Simulation summary

O/Ru(0001) system after a total O₂ exposure of 1000 L at T = 700 K
functional: kinetic Monte Carlo on BEEF-vdW (VASP)
oxygen surface coverage: 0.82 ML